Simulation summary

| Formula | Space group | Case | Theory | Result |
|---|---|---|---|---|
| PdNi2InSb | P3m1 | - | BEEF-vdW | volume 17.2 A^3/atom |
| Ba2SnTiO6 | Fm-3m | -4.5% uniaxial strain along [110] | rigid-ion Morse (force field) | E_strain 22.02 meV/atom; uniaxial tensile stress (negative in compression) -12.06 GPa |